Simulation summary

solid C2H8OSi (SMILES COC[SiH3]), molecular crystal, space group Pna21, 8 formula units per primitive cell by rev-vdW-DF2 => volumetric mass density 1.081 g/cm^3, lattice constant along the shortest cell axis 4.444 angstrom, intermediate unit cell dimension 7.214 angstrom, longest unit-cell edge 29.209 angstrom